crystal, space group, system, theory, remark, result
the gas-phase reaction Al(CH3CH(CH2)CH3)2F → Al(CH3CH(CH2)CH3)(CH3CHCH2)F + CH3, -, -, ωB97M-V//PBE0-D3(BJ), not checked against measurements, ΔrH(298 K) 328.3 kJ mol⁻¹
alpha-quartz SiO2, -, "Li_i-C_Si pair, charge -1, C1 symmetry, local vibrational mode: the 3rd highest of 3, in a phonon gap", HSE06 at r²SCAN's lattice, "its lab check passed, but had no case like this", wave number within the harmonic approximation 994 cm⁻¹
O-for-Se substitution in a freestanding 1T-phase PtSe2 monolayer, -, -, HSE06 hybrid DFT, a hybrid suits the metal reservoir poorly; not checked against measurements, ΔHf(q = 0) vs O2 gas and solid Se 0.80 eV
gas-phase dissociative ionization e⁻ + NHtBu → (CH3)2CNH⁺ + CH3 + 2 e⁻, -, parent molecule: tert-butylaminyl radical, PBE0-D3(BJ)//ωB97X-D3(BJ), not checked against measurements, thermodynamic threshold energy at 0 K 9.55 eV
AlN(0001) with 0.75 ML NH2 + 0.25 ML NH3 on the surface Al atoms, -, "tetrakis(ethylmethylamido)hafnium adsorbed, surface cell area 1.00 nm²", transition-state theory on HSE06-D3(BJ)//r²SCAN+rVV10, not checked against measurements; crowded by its periodic images; the polar slab has an unscreened field, Arrhenius parameter Ea of molecular desorption at 250 °C 0.93 eV; log10 of the molecular desorption rate constant in s⁻¹ at 150 °C 8.7; log10 of the molecular desorption rate constant in s⁻¹ at 250 °C 10.9; log10 of the molecular desorption rate constant in s⁻¹ at 350 °C 12.3
rutile TiO2 with 1 Ba_Ti and 2 H_i per 8-f.u. cell, -, "minimum-energy arrangement among those tried, cell and ions relaxed to zero stress, Cm, a ≤ b along the undistorted rutile axes, single-domain state, fixed cell, 0 K", GGA-PBEsol, the same calculation in r2SCAN+rVV10 missed its lab check; the rutile cell is partly reconstructed; undoped rutile TiO2 comes out much too soft, average static permittivity ⟨εs⟩ 36.2; εs along a 35.1; static εr along b 38.7; zero-frequency relative permittivity for E ∥ c 35.0
the reaction Al(CH3)2ClI* → Al(CH3)2I* + Cl* on Al-terminated θ-CuAl2(001), -, -, harmonic transition-state theory on optB88-vdW//rev-vdW-DF2, "the same calculation in rev-vdW-DF2 missed its lab check on barriers; a lower path, on which other bonds change too, may exist", "base-10 logarithm of the forward reaction rate constant in s⁻¹ at 200 °C 5.6; base-10 logarithm of the forward reaction rate constant in s⁻¹ at 300 °C 6.7; base-10 logarithm of the forward reaction rate constant in s⁻¹ at 400 °C 7.6; log10 kb (s⁻¹ per site, unit coverages) at 300 °C 6.3"
MgCl⁺ formation from gas-phase MgClBr (e⁻ + MgClBr → MgCl⁺ + Br + 2e⁻), -, -, CCSD(T)//ωB97X-D3(BJ), not checked against measurements, thermodynamic threshold energy at 0 K 11.81 eV
Si(001)-(2×1):H surface (termination intact outside the sites involved), -, "cell's unreacted Ge-H bonds (1, held in place) around the step GeH3* → GeH* + H2(g) (at the two atoms of one dimer (Ge-GeH3 and Ge-H)), 2.4 nm² surface cell", PBEsol Born charges, "not checked against measurements; the product may have lower forms; rough, from few k-points", total integrated IR intensity of their stretching bands after the step (out-of-plane polarization) 19 km/mol
an isolated pair of neutral F atoms, -, "lowest electronic state found, relative to the separate atoms", scalar-relativistic PBE0, not checked against measurements, pair interaction energy at an interatomic distance of 0.07 Å 10526.0 eV; pair interaction energy at an interatomic distance of 0.1 Å 6251.6 eV; pair interaction energy at an interatomic distance of 0.125 Å 4378.1 eV; pair interaction energy at an interatomic distance of 0.15 Å 3215.8 eV; pair interaction energy at an interatomic distance of 0.2 Å 1932.6 eV; pair interaction energy at an interatomic distance of 0.25 Å 1265.9 eV
gaseous IrBr(CO), -, name: bromo(carbonyl)iridium, B2GP-PLYP-D3(BJ)//ωB97X-D3(BJ), "the singlet is spin-contaminated, so the true gap is probably about twice this", relative electronic energy of the singlet (triplet = 0) 0.26 eV
aqueous cleavage of the As-O bond of As(OH)2-OAs(OH)2 (a cluster model of the native oxide of a III-V compound of As) by H2O2 (keeping its O-O bond), -, "3 additional explicit water molecules, 1 M etchant, direct pathway without adduct formation", PBE0-D3(BJ)/SMD//B3LYP-D4, this method missed its lab check; the change with temperature is unreliable; a lower path may exist, log10 of the reaction rate per bond in 1/s from the Eyring equation at 80 °C with 1 M etchant -0.4
monoclinic HfO2(010) sandwiched between TiN(001) electrodes with an excess of 3.7 O atoms/nm², -, Ti atom (bonded to 4 N at 1.94 to 2.15 Å and 1 O at 1.95 Å; 2.2 Å from the defect's centre; in the electrode's outer plane) at an N vacancy (in the electrode's outer plane) in a stack, r2SCAN meta-GGA, one small model of the interface, ground-state Bader charge of Ti 1.84 e
the aqueous cleavage of the Si-O bond of Si(OSiH3)2F-OSiH3 (a cluster model of SiO2) by acid hydrolysis with H3O⁺, -, "3 further explicit waters, etchant at 1 mol/L, associative path", ωB97M-V/SMD//B3LYP-D4, "this method missed its lab check; the change with temperature is unreliable; probably too high, as the hydronium must stay beside the bond", Gibbs free energy barrier at 80 °C (largest rise from the reactants or any preceding minimum) 113.8 kJ mol⁻¹; log10 of the reaction rate per bond in 1/s from the Eyring equation at 80 °C with 1 M etchant -4.0; Gibbs free energy barrier at 160 °C (largest rise from the reactants or any preceding minimum) 129.4 kJ mol⁻¹; log10 of the reaction rate per bond in 1/s from the Eyring equation at 160 °C with 1 M etchant -2.7
a-InGaZnO (In:Ga:Zn = 2:1:1), -, "O atom (bonded to 2 In, 1 Ga and 1 Zn; 3.46 Å from the defect) at an O vacancy holding one H (charge +1; as H on metal; the missing O was bonded to 2 In and 2 Zn; nearest metals Zn at 2.0 Å, In at 2.2 Å, In at 2.2 Å, Zn at 2.5 Å and Zn at 3.5 Å)", r2SCAN meta-GGA, "not checked against measurements; a learned potential made the glass; without the cell's charged background, about 0.2 eV higher per unit of positive charge; with the core hole its sign may differ", initial-state contribution to the O 1s binding energy shift from the average over O atoms in the defect-free film 0.60 eV; initial-state O 1s core-level binding energy shift relative to the same atom in the defect-free structure 0.21 eV
amorphous Ga-Zn-O with Ga:Zn = 1:5, -, "O atom (neighbours Ga at 1.84 Å (which has 4 O), Zn at 1.84 Å (3 O), Zn at 1.90 Å (4 O); 3.41 Å from the defect) at an O vacancy holding one H (charge +1; as H on metal; the missing O was bonded to 4 Zn; nearest metals Zn at 1.7 Å, Zn at 2.1 Å, Zn at 2.8 Å, Zn at 3.2 Å and Zn at 3.6 Å)", r²SCAN ΔSCF, "not checked against measurements; a learned potential made the glass; includes a lasting rearrangement of the glass; without the cell's charged background, about 0.2 eV higher per unit of positive charge", O 1s BE shift vs. mean O BE of the defect-free film 0.67 eV
pair of neutral Ta and Ir atoms in vacuum, -, "positive sign corresponds to δ+ on Ir, lowest electronic state obtained", scalar-relativistic r²SCAN, -, μ(R = 1 Å) -3.12 D; μ(R = 1.1 Å) -3.12 D; μ(R = 1.2 Å) -1.67 D; μ(R = 1.3 Å) -1.64 D; μ(R = 1.4 Å) -0.34 D; μ(R = 1.5 Å) -0.68 D
H interstitial near the amorphous Al2O3/amorphous InGa3Zn2O8 interface, -, "z = 1.9 Å into a-Al2O3 (z = 0 at interface 1), nearest bonded atoms 1 O at q = +1 and 1 Ga at q = -1", HSE06 hybrid DFT, one site in one model; one charge is only metastable; its depth differs with its charge; this method missed its lab check, thermodynamic transition level ε(+1/-1) relative to the valence band maximum of amorphous InGa3Zn2O8 3.52 eV; (+1/-1) charge transition level below the CBM of amorphous InGa3Zn2O8 -0.66 eV; thermodynamic transition level ε(+1/-1) relative to the valence band maximum of amorphous Al2O3 3.23 eV; (+1/-1) charge transition level below the CBM of amorphous Al2O3 2.21 eV
gas-phase dissociation AlCl(OEt)⁻ → Al(OEt) + Cl⁻, -, -, ωB97M-V//ωB97X-D3(BJ), not checked against measurements, fragmentation energy at 0 K 1.31 eV
pair of neutral H and Re atoms in vacuum, -, "lowest-energy state found, classical scattering from the repulsive branch, as a function of c.m. collision energy", scalar-relativistic ωB97M-V, not checked against measurements, momentum-transport cross section for collisions at 100 eV 1.19 Å²; momentum-transport cross section for collisions at 300 eV 0.587 Å²; momentum-transport cross section for collisions at 1000 eV 0.227 Å²; momentum-transport cross section for collisions at 3000 eV 0.0841 Å²
TiN(100) (clean surface), -, "reaction C6H6N* + H2O → aniline + OH* at a full inhibitor layer of aniline (bound by aniline → C6H6N* + ½ H2; 4.5 per nm²), surface cell area 1.78 nm²", optB88-vdW//r²SCAN+rVV10, r2SCAN+rVV10 missed its lab check on layers' densities and losses, "activation barrier from the adsorbed state 0.16 eV; transition-state energy relative to the separated reactants -1.00 eV; adsorbed-product state energy with respect to the isolated reactants -1.30 eV; ΔEr for non-interacting reactants going to non-interacting products 0.52 eV; E(separated products) − E(separated reactants), with the surface annealed 0.26 eV; E_des of the gaseous product 1.82 eV"
a 4-atom Cu cluster on bare GaAs(110), -, unreacted with the surface, rev-vdW-DF2, the same calculation in r2SCAN+rVV10 missed its lab check; an atom lies within the surface; rests on an intact structure that is metastable against reacting with the surface; the flat form isn't level, energy of the heaped or upright form less the flat-lying form -0.06 eV
non-crystalline Si3N4 with 4.3 surface NH2 and 4.3 surface NH per square nanometer, -, "reaction Mo(CO)6 → Mo(CO)5* + CO at a full inhibitor layer of benzenethiol (bound by PhSH + NH2* → C6H5S* + NH3; 3.4 per nm²), less one molecule per cell,, lateral cell area 1.16 nm², under 10 Pa of gas", transition-state theory on HSE06-D3(BJ)//r²SCAN+rVV10, not checked against measurements; an unconfirmed saddle; its edge-sharing tetrahedra may be unusually reactive; one patch of a glass that a learned potential made; the slab has a lower form; with estimated vibrations, "log10(r_net / s⁻¹) per site at 150 °C, competing reactions neglected -12.3; log10(r_net / s⁻¹) per site at 250 °C, competing reactions neglected -10.1; log10(r_net / s⁻¹) per site at 350 °C, competing reactions neglected -8.5"
Al, Fm-3m, "unsupported Ø 0.95 nm nanowire with [111] axial orientation, made, 31 atoms per period", RPBE on rescaled r²SCAN geometries, this method missed its lab check on elements' work functions, WF 3.82 eV